Simulation summary

Formula; Case; Method; Remark; +1/0 CTL with respect to the VBM of Si [eV]; 0/-1 CTL with respect to the VBM of Si [eV]
interstitial H near the Si(110)/SiO2 interface; 7.5 Å deep in the Si from interface 2, bonds to 2 Si at charge +1 vs. 1 Si at charge -1; TASK; "one site in one model; a metastable level in HSE06; the same calculation in HSE06 missed its lab check"; 0.73; 0.51